Simulation summary

[r2SCAN+D3(BJ)] As4S3O (space group P1): ΔE_f = -0.27 eV/atom
[AM05] SnGe4Se2Te3 (space group Cm) (remark: doubtful: it includes the strain energy of another functional's geometry): ΔE_f = -0.17 eV/atom
[TM] ε-tungsten hemicarbide: DOS within ~0.2 eV of E_F = 0.554 states/eV per atom
[HISS+SOC] RbCa2O6At (space group R-3): lowest zone-center optical phonon frequency (negative if imaginary) = 65.17 cm⁻¹
[N12] In5N4As (space group I-4m2): V/N = 17.5 Å³/atom
[PET-OMat-S (machine-learned potential)] ZrTiPt (space group P4/nmm): V/N = 18.1 Å³/atom
[SOGGA] TiTaNbAl (space group F-43m), same cell size and shape as TiTaMoAl: lowest zone-center optical phonon frequency (negative if imaginary) = 154.6 cm⁻¹
[DFT-r2SCAN] CaYCu4 (space group F-43m): lowest zone-center optical phonon frequency (negative if imaginary) = 91.50 cm⁻¹
[SevenNet-0 (machine-learned potential)] MgHfIrAl (space group F-43m), on the lattice of MgHfIrGa: lowest zone-center optical phonon frequency (negative if imaginary) = 61.00 cm⁻¹
[DFT-HSE06] Cu3NiAl8 (space group Pm-3m), same cell size and shape as NiPt3Al8: theoretical energy band gap = 0.00 eV
[DFT-r2SCAN] CoNiTe2O2 (space group P4mm), +1.2% (001) biaxial strain (remark: doubtful; without LO-TO splitting): highest-frequency Γ mode without LO–TO splitting = 530 cm⁻¹
[DFT-PBEsol] Mg4RhCu3 (space group P4/mmm): ΔE_f = -0.16 eV/atom
[DFT-PBEsol] CuPdAs (space group F-43m): V/N = 15.8 Å³/atom
[DFT-PBEsol] Hf3ZrCN3 (space group Pmm2): lowest zone-center optical phonon frequency (negative if imaginary) = 106.6 cm⁻¹, electron-phonon interaction constant lambda = 0.558, mean free path l_e of conduction electrons at room temperature = 7.351 nm
[PET-MAD-S 1.6 (machine-learned potential)] Ag2CuSbSe4 (space group I-42m): modulus of rigidity (Hill average) = 13.96 GPa, E_Hill = 38.47 GPa, elastic stiffness constant C11 = 60.92 GPa, elastic stiffness constant C12 = 44.56 GPa, elastic stiffness constant C13 = 47.95 GPa, elastic stiffness constant C33 = 71.14 GPa
[HISS] TiW2RuN2 (space group Imm2): V/N = 11.5 Å³/atom